Task: estimate the GGA-PBEsol result for rhombohedral In1 N4 Sc2 Y1 (R-3m) (biaxially strained by +1% in the (10-10) plane).
Answer: computed electronic band gap 0.58 eV